Crystal; Case; Method; Remark; Harmonic vibrational frequency [cm^-1]
α-cristobalite SiO2(101) with a single-silanol density of 4.9 nm⁻²; band of the Si-O stretch of OH bonded to Al and Si (one mode per cell) at the reacting site after the step O-SiMe3* + AlMe3 → O-AlMe2* + SiMe4 (earlier: SiMe3(NMe2) binds at O-H and loses NMe2 as HNMe2), slab model with a cell area of 1.6 nm²; GGA-PBEsol; "such values missed their lab check in r2SCAN+rVV10; the product may have lower forms; less sure, as it couples to atoms that were held"; 812